Simulation summary

Q: What does harmonic transition-state theory on RPBE//rev-vdW-DF2 give for Al(CH3CH(CH2)CH3)3* → Al(CH3CH(CH2)CH3)2* + CH3CH(CH2)CH3* on the Al/Ir-terminated IrAl(110) surface (remark: no saddle, as the path falls straight to the products)?
A: The log10 of the site-normalized backward rate constant in s⁻¹ at unit coverages, 300 °C is 3.4 and the log10 of the reaction probability per gas-surface collision at 300 °C is -9.7.

Task: estimate the rev-vdW-DF2//r2SCAN+rVV10 result for the etch step F2(g) → F (on a further Si and a further Si) + F (on the site's own Si), with the surface's Si-Si parted (the first reaction of F2 near the Si-Si dimer bond of (*Ge)(*Si)(*SiH)SiH; Ge in place of one of the site's Si neighbours) on mono-H-terminated Si(100)-(2×1) (one H bonded to each dimer atom) (1.18 nm² cell) (remark: not checked against measurements).
Answer: E_ads before reaction (negative = bound) -0.11 eV and reaction energy referenced to the separated reactants -5.75 eV